Calculated properties

r²SCAN+rVV10 predicts that the band of the skeletal bend at N bonded to two C and Hf (mixed with the rock of CH3 bonded to C; the highest in wavenumber of 3 such; one mode per cell) at the reacting site after the step O-H* + Hf(NEt2)4 → O-Hf(NEt2)3* + HNEt2 on α-cristobalite SiO$_{2}$(101) with a single-silanol density of 4.9 nm⁻² (computational cell 1.6 nm² in area) (remark: the product may have lower forms) has a band composition (share of the assigned motion) of 32 %.